{"formula": "interfacial diffusion of S at the Rh(111)/α-Al₂O₃(0001) coincidence interface with Al termination", "case": "domain-matched at 3:1 surface unit cells, 30° twist, Al₂O₃ carrying strains of -2.2% and -2.2%", "xc": "r2SCAN", "remark": "this method missed its lab check; an idealized interface; the cell's two interfaces act on each other across the thin layer", "substitutional sulfur energy relative to the most stable sulfur state there [eV]": 0.00, "E(S_Rh + V_Rh pair) − E(most stable S state there) [eV]": 0.47, "energy of the S interstitial/interstitialcy relative to the lowest-energy S configuration there [eV]": 1.17}